Simulation summary

We ran r²SCAN on Si on the Ti site at the (131) twin boundary in C54 TiSi2 (substituting for Ti 1.0 Å from the boundary plane, one antisite atom per 0.73 nm², with a the shortest axis and c the longest) (remark: not checked against measurements) and found that its solute binding energy relative to a substitutional site in bulk TiSi2, negative if bound is -1.22 eV. When the reaction [C5H7O2]* + Mo(PhEt)2 → [C5H7O2]Mo(PhEt)* + PhEt (Mo(PhEt)2 = bis(ethylbenzene)molybdenum) at a full inhibitor layer of acetylacetone (enol) (bound by Hacac + NH2* → C5H7O2* + NH3; 3.4 per nm²), less one molecule per cell, on amorphous Si3N4 with 4.3 NH2 and 4.3 NH per nm² (1.16 nm² cell) is calculated with optB88-vdW//r²SCAN+rVV10 (remark: not checked against measurements; from a constrained structure, not a true saddle; its edge-sharing tetrahedra may be unusually reactive; one patch of a glass that a learned potential made; the slab has a lower form; the top may be a constrained point on the way into the layer), the ΔE‡ relative to the separated reactants is 0.05 eV. We ran r²SCAN on the Cl-F pair (Cl on Cu's site and F on Cu's site) in Cu (space group Fm-3m, #225) (108-site supercell, 4.86 Å apart, on lattice sites 4.37 Å apart, sharing no host neighbours) (remark: this method missed its lab check on indium's pairs in Cu and Ag) and found that its E_b (positive if bound) is -0.007 eV. We ran r²SCAN on Nb at the coincidence interface of Cu(111) with β-Si3N4(0001) (one solute atom per 0.50 nm², matched at 9:1 surface cells, rotated by 0°, Si3N4 strained by -0.3% and -0.3%) (remark: this method missed its lab check; an idealized interface, with no sites tried inside the Si3N4; the conductor would break within itself first; the fracture surfaces are metastable) and found that its Rice-Wang strengthening energy per solute atom (positive = strengthening, negative = embrittling), solute remaining on the Cu surface is 0.63 eV and its change in the Griffith work of interfacial separation due to the solute (solute on the Cu fracture surface) is 0.20 J/m^2. When a surface Ti atom (bonded to 5 N, and to C of the adsorbate; 0.1 Å below the adsorbate-free surface's top heavy atom) beside reacted SiMe3Cl (split into C3H9Si (on N and Ti) and Cl (on Ti)) on clean TiN(100) (adsorbate coverage of 0.86 per nm²) is calculated with r²SCAN ΔSCF on r²SCAN+rVV10 geometries (remark: its lab check passed, but had no case like this; its calibration, in a metal, may not carry over; other products may be lower), the Ti 2p3/2 binding energy (referenced to the Fermi level, calibrated to one measured line) is 454.70 eV. When the isolated neutral Ti–Kr diatomic system (lowest potential curve found, separated-atom asymptote set to zero) is calculated with scalar-relativistic r²SCAN (remark: not checked against measurements; r2SCAN's free Ti atom has a configuration that isn't the lowest in CCSD(T)), the interaction potential at an internuclear distance of 2.6 Å is 0.225 eV, the interaction potential at an internuclear distance of 2.8 Å is 0.080 eV and the interaction potential at an internuclear distance of 3 Å is 0.018 eV. When amorphous PdSi (melt-quenched, atoms at rest) is calculated with PBEsol + Kubo-Greenwood (remark: the same calculation in r2SCAN missed its lab check on glasses; a learned potential made the glass), the resistivity at 0 K is 154 micro-ohm cm. When the second intermediate in the aqueous cleavage of the Si-N bond of Si(NH2)2F-NHSiH3 (a cluster model of silicon nitride) by acid hydrolysis with H3O⁺ (3 further explicit waters, etchant at 1 mol/L, associative path; at this point: adduct) is calculated with B3LYP-D4/C-PCM, the r(Si–N_leaving) is 1.728 Å, the interatomic distance between Si and O in the new bond is 1.691 Å and the new bond–leaving group bond angle is 119 deg. We ran transition-state theory on optB88-vdW//r²SCAN+rVV10 on the reaction MoO2Br2 → MoO2Br* + Br* at a full inhibitor layer of (dimethylamino)trimethylsilane (bound by SiMe3(NMe2) → SiC5H14N* + ½ H2; 2.0 per nm²) on Mo (110), bare (1.54 nm² supercell, gas pressure 10 Pa) (remark: not checked against measurements; its electronic state is in doubt; other bonds change too; the inhibitors move aside, over an unknown barrier; the product can fall back, so it assumes a further step that takes 1 s; with estimated vibrations) and found that its log10 of the net rate per site in s⁻¹ at 250 °C, ignoring competing reactions is -0.2, its log10 of the net rate per site in s⁻¹ at 400 °C, ignoring competing reactions is -0.1 and its log10 of the net rate per site in s⁻¹ at 550 °C, ignoring competing reactions is -0.1. When an adsorbed magnesium cluster of 2 atoms on single-layer WSe2 (lowest-energy geometry found, no chemical reaction with the support) is calculated with r²SCAN+rVV10 (remark: this method missed its lab check), the binding energy per atom relative to isolated adatoms (positive = bound) is 0.18 eV, the energy to remove one atom from the cluster as an isolated adatom is 0.37 eV, the formation energy per metal atom (reference: bulk metal) is 1.37 eV and the E_b/n relative to isolated gas-phase atoms (positive = bound) is 0.44 eV. We ran r²SCAN on a free-standing 0.44 nm thick (0001) film of NbSi2 (space group P6222) (2 atomic layers) (remark: this method missed its lab check on elements' work functions) and found that its work function is 4.35 eV. When SiCl3I* dissociation to SiCl2I* + Cl* over Si-terminated HfSi(210) (lattice constants b < c < a) is calculated with optB88-vdW//rev-vdW-DF2 (remark: the same calculation in rev-vdW-DF2 missed its lab check; an adsorbate has partly split; it probably has a faster way to split; no saddle was found on the path), the energy barrier of the proposed pathway from the adsorbed reactant is 0.01 eV. When C on P's site next to interstitial H in zinc-blende InP (space group F-43m) (charge 0, C3v symmetry, local vibrational mode: the 3rd highest of 4, 2-fold degenerate) is calculated with PBEsol at r²SCAN's lattice, the harmonic vibrational frequency (64-site supercell, single k-point) is 507 cm^-1. We ran r²SCAN on a Ga atom (bonded to 4 O; 3.07 Å from the defect) at interstitial H (charge -1; as a hydroxyl; nearest metals Zn at 2.3 Å, In at 2.5 Å, In at 2.8 Å, Zn at 2.8 Å and Ga at 3.1 Å) in amorphous In-Ga-Zn oxide (In:Ga:Zn = 1:1:2) (remark: such values missed their lab check; a learned potential made the glass; it may ionize in a larger cell; metals trap two of the electrons, and in HSE06 such forms are almost never as stable as charge +1; includes a lasting rearrangement of the glass; the sign means little, as η is near 1) and found that its ⁷¹Ga quadrupole coupling C_Q (eQV_zz/h) is 9.5 MHz and its electric-field-gradient (EFG) asymmetry η is 0.97. We ran RPBE//rev-vdW-DF2 on Al(N(CH3)2)F adsorbed on Al-terminated γ-TiAl(110) (remark: the same calculation in rev-vdW-DF2 missed its lab check) and found that its E_f [Al(s)/CH4(g)/NH3(g)/HF(g)/H2(g) references] is -0.32 eV. We ran LAK + Boltzmann transport with a constant mean free path on NaPd3O4 (space group Pm-3n) (r2SCAN structure) (remark: not checked against measurements) and found that its orbital contribution to the transverse MR ratio (3-axis avg., B·λ = 100 T·nm) is 1.1 %, its orbital contribution to the transverse MR ratio (3-axis avg., B·λ = 1000 T·nm) is 32 %, its orbital Δρ_∥/ρ_0 averaged over three axes at Bℓ = 100 T·nm is 0.27 % and its orbital Δρ_∥/ρ_0 averaged over three axes at Bℓ = 1000 T·nm is 3.9 %. We ran r²SCAN on an In atom (bonded to 6 O; 3.81 Å from the defect) at interstitial H (charge -1; as a hydroxyl; nearest metals Zn at 2.4 Å, Zn at 2.5 Å, In at 2.5 Å, In at 2.6 Å and In at 2.7 Å) in non-crystalline In-Zn oxide of metal composition In:Zn = 1:1 (remark: such values missed their lab check, which had only other elements; a learned potential made the glass; it may ionize in a larger cell; metals trap two of the electrons, and in HSE06 such forms are almost never as stable as charge +1; includes a lasting rearrangement of the glass) and found that its quadrupole coupling constant C_Q of ¹¹⁵In is 227 MHz and its electric-field-gradient (EFG) asymmetry η is 0.63. When the gas-phase reaction TaCl4(OEt) → TaHCl4 + MeCHO is calculated with transition-state theory on ωB97M(2)//PBE0-D3(BJ) (remark: not checked against measurements; the saddle lies below the separated products), the decadic logarithm of k∞ in s⁻¹ at a temperature of 200 °C is -7.2, the decadic logarithm of k∞ in s⁻¹ at a temperature of 300 °C is -3.6 and the decadic logarithm of k∞ in s⁻¹ at a temperature of 400 °C is -1.1. We ran r²SCAN+rVV10 on wurtzite AlN with 8.33% In on the cation sublattice (zero pressure, single Al44In4N48 SQS realization, uniform (no nucleation or domain walls) switching through the layered hexagonal structure) (remark: this method missed its lab check; real films switch at far lower fields) and found that its E_c,int from the path's maximum slope, forward direction is 33.8 MV/cm and its backward-switching intrinsic E_c, from the steepest gradient of the energy–polarization path is 33.8 MV/cm. When atomic Hf adsorbed on Hf/N-terminated HfN(100) is calculated with rev-vdW-DF2 (remark: the program warned about an electronic state), the shortest interfacial Hf–N bond, adsorbate Hf to surface N is 2.07 Å and the minimum Hf(ads)-Hf(surf) bond distance is 3.08 Å. When an O atom (of a hydroxyl; neighbours Zn at 1.98 Å (which has 4 O), In at 2.17 Å (5 O), Zn at 2.33 Å (5 O); H at 0.996 Å; 1.0 Å from the defect) at interstitial H (charge +1; as a hydroxyl; nearest metals Zn at 2.5 Å, In at 2.6 Å, Zn at 2.6 Å, Zn at 2.6 Å and Zn at 2.6 Å) in amorphous In-Zn oxide (In:Zn = 1:3) is calculated with r²SCAN (remark: not checked against measurements; a learned potential made the glass; without the cell's charged background, about 0.2 eV higher per unit of positive charge; with the core hole its sign may differ), the initial-state O 1s core-level binding energy shift relative to the O average in the defect-free film is 1.10 eV and the O 1s binding energy shift in the initial-state approximation, relative to the same atom without the defect is 1.13 eV. We ran one-shot HSE06 on r²SCAN+rVV10 orbitals and geometries on a free-standing (101) film of 4 cation layers cut from anatase (I41/amd) TiO2 (2×1 cell, with 4 H2O taken up on each face per 39 Å² cell) (remark: not checked against measurements; some molecules are loosely bound and turn easily; sensitive to the arrangement of H; one-shot gaps come out too wide in this compound; the k-mesh can miss a band edge) and found that its electron affinity measured from the bulk E_C to the mean of the two surface vacuum levels is 4.25 eV. We ran HSE06 + Boltzmann transport with a constant relaxation time on Be2Zr (space group P6/mmm, #191) (at the r2SCAN equilibrium geometry) (remark: the same calculation in r2SCAN missed its lab check on Hall coefficients for a constant mean free path; the lattice has imaginary phonons at 295 K in one or more functionals) and found that its ordinary Hall effect (OHE) coefficient in a weak a-axis magnetic field at 295 K (negative for electrons) is 0.790 ×10⁻¹⁰ m³/C, its ordinary Hall resistivity per unit field ρ_H/B at 295 K for weak B along c (negative for electron-like conduction) is 4.13 ×10⁻¹⁰ m³/C and its ordinary R_H at 295 K (low-field limit, directional average, negative if electron-like) is 1.90 ×10⁻¹⁰ m³/C. We ran r²SCAN on an O atom (bonded to 1 In and 2 Ga; 3.84 Å from the defect) at an O vacancy holding one H (charge +1; as H on metal; the missing O was bonded to 3 Ga; nearest metals Ga at 1.8 Å, Ga at 2.0 Å, Ga at 2.1 Å, Ga at 2.8 Å and Ga at 3.4 Å) in non-crystalline In–Ga–Zn oxide with [In]:[Ga]:[Zn] = 1:4:1 (remark: such values missed their lab check; a learned potential made the glass) and found that its nuclear quadrupole coupling constant C_Q of ¹⁷O is 4.03 MHz and its electric-field-gradient (EFG) asymmetry η is 0.65. When SiH3(NMe2) adsorbed on Si(100)-(2×1), with one F on each dimer atom (molecular adsorbate, areal density 0.85 nm⁻²) is calculated with RPBE-D3//r²SCAN+rVV10 (remark: not checked against measurements; at best metastable, as a reacted form is lower in r2SCAN+rVV10), the E_ads (negative for stable adsorption) is -0.37 eV. When a boron dopant on a nitrogen site (B_{N}) in Al7InN8 (space group Cm, #8) (ordered alloy, Wyckoff position 2a, coordinated by 4 Al at an average distance of 1.94 Å) is calculated with r²SCAN with HSE06 band edges (remark: the host's gap may be too narrow), the (+/0) donor level above the valence band is 1.89 eV, the (+/0) donor level below the conduction band is 2.64 eV, the (0/−) acceptor level above the valence band is 2.69 eV, the (0/−) acceptor level below the conduction band is 1.84 eV, the (−/2−) double acceptor level above the valence band is 3.54 eV and the (−/2−) double acceptor level below the conduction band is 0.99 eV. When a vacancy–vacancy defect pair (Va_{O}–Va_{O}) in cubic O3Sc2 (lowest formation energy configuration for each q) is calculated with DD-r²SCAN (remark: the supercell may bias an open shell's anisotropy; not checked against measurements), the minimum dE_f/dε over defect orientations for biaxial tensile strain in the (001) plane, q = +1, E_F at the VBM is -14 meV/%, the maximum dE_f/dε over defect orientations for biaxial tensile strain in the (001) plane, q = +1, E_F at the VBM is 1 meV/%, the lowest slope of formation energy vs. tensile strain among defect orientations, uniaxial stress along [110], charge +1, Fermi level at the valence band maximum is -33 meV/% and the max ∂E_form/∂ε for [110] uniaxial stress, tension positive, maximum taken over orientations, charge state q = +1, ε_F = VBM is 34 meV/%. When the gas-phase reaction TaCpCl4 → TaCpCl3 + Cl is calculated with a collision-limit estimate on ωB97M-V//PBE0-D3(BJ) (remark: not checked against measurements), the log10 of the upper limit to the high-pressure-limit rate constant (s⁻¹) at 200 °C is -16.7, the log10 of the upper limit to the high-pressure-limit rate constant (s⁻¹) at 300 °C is -10.6 and the log10 of the upper limit to the high-pressure-limit rate constant (s⁻¹) at 400 °C is -6.3. We ran PBEsol on rescaled r²SCAN geometries on a free-standing 0.95 nm diameter [100] nanowire of AlPt (space group P213, #198) (Al12Pt12 per period, 24 atoms in total) and found that its electronic density of states at the Fermi energy, N(E_F) is 0.441 states/(eV atom). We ran GGA-PBEsol on off-center N on Ir's site in Ir (space group Fm-3m, #225) (remark: not checked against measurements) and found that its defect formation energy relative to the lowest-energy N site is 0.87 eV. We ran scalar-relativistic PBE0 on an isolated pair of neutral F and V atoms (lowest electronic state found, relative to the separate atoms) (remark: not checked against measurements) and found that its interaction potential at an internuclear distance of 0.125 Å is 10247.5 eV, its interaction potential at an internuclear distance of 0.15 Å is 7466.2 eV, its interaction potential at an internuclear distance of 0.2 Å is 4285.5 eV, its interaction potential at an internuclear distance of 0.25 Å is 2659.7 eV, its interaction potential at an internuclear distance of 0.3 Å is 1766.1 eV and its interaction potential at an internuclear distance of 0.35 Å is 1239.5 eV. When thermal ALD of RhSi on Si-terminated MnP-type RhSi(011) (b < a < c) using Rh(CH2CHCH2)(CO)2 followed by SiH4 and then H2 (doses: 10 Pa for 2 s then 100 Pa for 10 s then 100 Pa for 10 s, with 5 s purges) is calculated with a mean-field microkinetic model on r²SCAN+rVV10//rev-vdW-DF2 (worse than guessing on published processes) (remark: this model missed its lab check; growth from the precursor alone may be false; the model has no sink for the precursor's carbon, so any that stays limits growth; self-limited growth), the net per-cycle Rh growth at 300 °C is 5.0 atoms/nm² and the net per-cycle Si growth at 300 °C is 6.6 atoms/nm².